Computed values

r2SCAN on r2SCAN+rVV10 geometries predicts that a free-standing (111) film of 6 cation layers cut from polar orthorhombic (Pca21) ZrO2 (polar axis c, with 1 × (OH⁻ added on the positive face and H⁺ added on the negative face), doped with 2 Al for Zr and 1 O vacancy per 46 Å² cell, dopants in the outermost cation layer at the polarization's negative face) (remark: the same calculation in r2SCAN+rVV10 missed its lab check; includes a lasting rearrangement of the host) has an E_seg (referenced to the film center, negative if favorable) of -0.586 eV per Al.